Simulation summary

Calculations on the (110) surface of SnS [I4/m] (11.8 Å film) with HSE06 yield a VBM depth below vacuum of 5.7 eV. As measured, SnS (Pnma) has an ionisation energy of 4.71 eV (single crystal, 300 K, XPS). With HSE06, we obtain for the (100) surface of CaBiS2Br [C2/m] (13.2 Å film) a VBM depth below vacuum of 6.1 eV. With r2SCAN+D3(BJ), we obtain for a sheet of Mn2CoO6 [P-31m] (2 layers) a VBM depth below vacuum of 8.4 eV. With r2SCAN+D3(BJ)-ATM, we obtain for a (100)-oriented ordered Mg0.4Zn0.6Se surface [I-4m2] (8.1 Å film) a VBM depth below vacuum of 6.2 eV. With HSE06+D3(BJ), we obtain for a sheet of VSnS4 [P2/c] (1 layer) (remark: doubtful) a VBM depth below vacuum of 6.9 eV. Calculations on the (100) surface of perovskite SrHfS3 [Pnma] (14.1 Å film) with HISS+SOC yield a VBM depth below vacuum of 7.1 eV. Calculations on the (010) surface of Ca4PBr5 [C2/m] (6.2 Å film) with r2SCAN yield a VBM depth below vacuum of 4.1 eV. Calculations on a (010)-oriented RbSnCl3 surface [Amm2] (15.2 Å film) with PBEsol (remark: doubtful: the cells may differ in a second way, such as a distortion that only some of them made, so their differences needn't come from the stated change) yield a VBM depth below vacuum of 5.3 eV. Calculations on a (110)-oriented ScNbO4 surface [C2/m] (11.1 Å film) with r2SCAN+rVV10 yield a VBM depth below vacuum of 7.3 eV. With rMS-RPBEl, we obtain for a (110) film of PbSbO2I (about 11 Å thick (on the ordered crystal's own axes), with Br for the outermost I) a VBM depth below vacuum of 5.7 eV. Calculations on a sheet of ordered In0.75Ga0.25Se [Cm] (1 layer) with HSE06+D3(BJ) (remark: doubtful) yield a VBM depth below vacuum of 6.4 eV. Calculations on a (010)-oriented SrS2 surface [C2/c] (6.7 Å film) with r2SCAN yield a VBM depth below vacuum of 4.1 eV. Calculations on a (100)-oriented Ba4PI5 surface [C2/m] (10.1 Å film) with MGGAC yield a VBM depth below vacuum of 5.0 eV. Calculations on a (100)-oriented MgCdZn2O4 surface [I-4m2] (6.6 Å film) with r2SCAN yield a VBM depth below vacuum of 4.6 eV. With HSEsol, we obtain for a (010)-oriented Fe2Nb2O7 surface [C2/m] (12.1 Å film) (remark: doubtful: this k-mesh is coarse for a metal) a VBM depth below vacuum of 5.9 eV. Calculations on a (110)-oriented Pb3Se2Te surface [P2/m] (3.8 Å film) with HSEsol yield a VBM depth below vacuum of 4.6 eV.